With DFT (PBEsol), we obtain for monoclinic ordered InGa0.5Al0.5Se3 (space group Cm) a directional harmonic mean hole mass ⟨1/m_h*⟩⁻¹ of 0.664 mₑ. Calculations on monoclinic Ba4SbNbS8 (space group C2/m) (ε_[010] = -2.4%, uniaxial) with SevenNet-l3i5 (machine-learned potential) yield an average volume per atom of 28.2 Å3/atom. With PBE0@PBE, we obtain for rhombohedral ordered Mg1.5Zn0.5SnO4 (space group R-3m) (ε_[0001] = +1.6%, uniaxial) a calculated energy band gap of 3.85 eV. Calculations on orthorhombic ordered Sn0.5Ge0.25Si0.25O2 (space group Cmm2) (ε_[001] = -1.5%, uniaxial) with DFT (PBEsol) yield a longest center-to-vertex distance in the O coordination polyhedron of 2.045 Å and a mean transverse strain ε_trans of 0.533 %. With rigid-ion Morse (force field), we obtain for Ni2GeO4 (space group Fd-3m) (-0.8% biaxial strain in the (001) plane) a strain-induced change in total energy of 1.163 meV per atom and an average of the two in-plane principal stresses (tension taken as positive) of -2.329 GPa. Calculations on tetragonal ScLiC2 (space group P4/nmm) with DFT (PBE) yield a ρ of 2.906 g cm⁻³, an average distance from each atom to its closest neighbor of 1.771 Å, a lattice parameter a of 3.350 Å, a c of 7.729 Å and a mean bond length between the Li site and its 8 nearest neighbours of 2.291 Å. Calculations on monoclinic IrPtS2Te2 (space group Cm) (ε_biax = -0.75% in the (001) plane) with DFT (LDA) yield an average volume per atom of 19.6 Å3/atom. Calculations on orthorhombic ordered Hf0.25Zr0.25Ti0.5Si2 (space group Amm2) with DFT (PBEsol) (remark: without LO-TO splitting) yield a highest optical phonon frequency at Γ of 454 cm-1. Calculations on tetragonal Sr2ZrRuO6 (space group I4/m) with MS2 (remark: doubtful: it includes the strain energy of another functional's geometry) yield an E_form of -2.75 eV atom⁻¹. Calculations on NaIn (space group R-3m) with DFT (PBEsol) yield a density of electronic states g(E) within roughly 0.2 eV on either side of the Fermi level of 0.462 states/eV per atom and a ⟨v_F⟩ of 8.906 10⁵ m/s. With DFT (PBE), we obtain for tetragonal WTeO6 (space group P4/mbm) (remark: doubtful: it includes the strain energy of another functional's geometry) an E_form of -1.19 eV atom⁻¹. With DFT (PBE), we obtain for cubic barium ruthenate (with the lattice vectors of SrRuO3) an average distance from each atom to its closest neighbor of 2.151 Å and a mean bond length between the Ba site and its 12 nearest neighbours of 2.809 Å. With hybrid DFT (HSE06), we obtain for a nanosheet of ordered Zn0.75Cd0.25Br2 (with the lattice vectors of Zn3CoBr8) a calculated min. direct gap of 4.796 eV. With DFT (PBE), we obtain for paraelectric lithium niobate (ε_biax = +0.5% in the (0001) plane) an ε_zz (z normal to the (0001) plane) of -0.362 %. With DFT (PBEsol), we obtain for tetragonal RuCoPtRh (space group P4mm) an average volume per atom of 13.1 Å3/atom. With DFT (PBEsol), we obtain for MnCoPd6 (space group P4/mmm) an average volume per atom of 14.0 Å3/atom. Calculations on monoclinic LuAlTa2O8 (space group P2) with SevenNet-l3i5 (machine-learned potential) yield a lowest q = 0 optical phonon frequency ν_opt (minus sign if imaginary) of 94.84 cm-1. With DFT (PBEsol), we obtain for double perovskite LiLa2TaO6 (ε_biax = +2% in the (001) plane) a CBM effective mass of 2.16 mₑ. With GFN1-xTB (tight binding), we obtain for Si2C3 (space group I-4m2) (+5.4% shear strain between [110] and [001]) a calculated min. direct gap of 2.237 eV. Calculations on InGaS2 (space group P-6m2) with PET-OMAD-S+D3(BJ) (machine-learned potential) yield an average volume per atom of 22.4 Å3/atom. With MACE-MPA-0 (machine-learned potential), we obtain for cubic Sr2TiGeO6 (space group Fm-3m) an E_form of -2.86 eV atom⁻¹. Calculations on trigonal AlBP2 (space group P3m1) (ε_biax = +2% in the (0001) plane) with PET-OMat-S (machine-learned potential) yield a strain-induced change in total energy of 8.252 meV per atom and an average of the two in-plane principal stresses (tension taken as positive) of 3.975 GPa. Calculations on Ag12Sn3Sb (space group Pmm2) with revTPSS (remark: doubtful: it includes the strain energy of another functional's geometry) yield an E_form of -0.06 eV atom⁻¹. Calculations on PdTe2 (space group P-3m1) (at 1.5 GPa) with DFT (PBEsol) (remark: doubtful) yield a ⟨v_F⟩ of 6.483 10⁵ m/s.